Computed values

We ran r²SCAN on ZrTiN in Cmmm and found that its mean distance from Ti to its 3 nearest neighbours is 2.110 Å.